DFT (PBEsol) run on lone Ru adatom on Ru(0001) capped with one pseudomorphic Ir monolayer (remark: not checked against measurements; functionals disagree on its spin; the added element's arrangement is assumed) finished: surface migration energy by the hopping mechanism, easiest direction = 0.373 eV
RPBE run on Cu adatom (single) on Cu(111), top layer Cu_3Ge in composition (remark: not checked against measurements; the added element's arrangement is assumed) finished: surface migration energy by the hopping mechanism, easiest direction = 0.103 eV